Calculated properties

Pd8Pt7RuF48 [R-3] was studied in r2SCAN0, where its calculated band gap equals 3.54 eV.